{"formula": "SnP2O6F2", "sg": "No. 147", "case": "atomically thin sheet, 2-layer", "xc": "HLE17", "calculated E_g^dir [eV]": 5.316}
{"formula": "Mg3Y3RhCuZn", "sg": "No. 143", "case": "neutral antisite rhodium on the magnesium sublattice (Rh_{Mg}), 27-atom cell, μ_i = μ_i(pure element)", "xc": "optB88-vdW", "remark": "doubtful: it includes the strain energy of another functional's geometry", "formation energy E_f [eV]": -0.55}